Computed values

Within PET-OMAD-S (machine-learned potential), Ca$_2$GaGe (Amm2) is found to have a lowest Γ-point phonon frequency excluding acoustic modes (imaginary reported as negative) of 109.4 cm⁻¹.